Calculated properties

At the r²SCAN+rVV10 level, K4NaCuO2Se in P4/mmm shows a nearest neighbours (Cu–O) of 1.78 Å, a nearest neighbours (Na–O) of 2.24 Å, a nearest neighbours (K–O) of 2.67 Å and a nearest neighbours (K–Se) of 3.35 Å.

According to r2SCAN meta-GGA, LaRhAgGa2 in P4/nmm has a nearest neighbours (Rh–Ga) of 2.48 Å, a nearest neighbours (Ag–Ga) of 2.61 Å and a nearest neighbours (La–Rh) of 3.29 Å.

At the r2SCAN meta-GGA level, Sc2PtAs in Amm2 shows a nearest neighbours (Sc–Pt) of 2.68 Å and a nearest neighbours (Pt–As) of 2.71 Å.

At the r²SCAN+rVV10 level, C12H24Cl2CuN4O18Sr2 in P-1 shows a nearest neighbours (O–H) of 0.97 Å, a nearest neighbours (C–H) of 1.08 Å, a nearest neighbours (C–O) of 1.24 Å, a nearest neighbours (C–N) of 1.33 Å, a nearest neighbours (Cu–O) of 1.97 Å and a nearest neighbours (H–Cl) of 2.08 Å.

At the r2SCAN meta-GGA level, YPd9Ag2 in P4/mmm shows a nearest neighbours (Pd–Ag) of 2.78 Å, a nearest neighbours (Pd–Pd) of 2.79 Å and a nearest neighbours (Y–Pd) of 2.84 Å.

At the r²SCAN+rVV10 level, K3U2VTe6 in C2/m shows a nearest neighbours (V–Te) of 2.94 Å, a nearest neighbours (U–Te) of 3.10 Å and a nearest neighbours (K–Te) of 3.44 Å.

At the r²SCAN+U level, NaSrCeBr6 in P-31c shows a nearest neighbours (Ce–Br) of 2.92 Å, a nearest neighbours (Na–Br) of 2.96 Å and a nearest neighbours (Sr–Br) of 3.07 Å.

According to r²SCAN+rVV10, Ba14Cu2In4N7 in P2/m has a nearest neighbours (Cu–N) of 1.85 Å, a nearest neighbours (Ba–N) of 2.41 Å, a nearest neighbours (In–In) of 2.95 Å and a nearest neighbours (Ba–Ba) of 3.58 Å.

At the r2SCAN meta-GGA level, Ag14InSb in Amm2 shows a nearest neighbours (Ag–Ag) of 2.86 Å, a nearest neighbours (Ag–Sb) of 2.93 Å and a nearest neighbours (Ag–In) of 2.94 Å.

According to r²SCAN+rVV10, C12H14N4O6Zn in P-1 has a nearest neighbours (O–H) of 0.98 Å, a nearest neighbours (C–H) of 1.08 Å, a nearest neighbours (C–O) of 1.24 Å, a nearest neighbours (C–N) of 1.33 Å and a nearest neighbours (Zn–N) of 2.10 Å.

According to r2SCAN meta-GGA, Ti2RhAu6 in C2/m has a nearest neighbours (Ti–Rh) of 2.67 Å, a nearest neighbours (Au–Au) of 2.71 Å and a nearest neighbours (Ti–Au) of 2.76 Å.

At the r²SCAN+rVV10 level, CH3Cl3Te in P21/c shows a nearest neighbours (C–H) of 1.09 Å, a nearest neighbours (C–Te) of 2.12 Å and a nearest neighbours (Te–Cl) of 2.38 Å.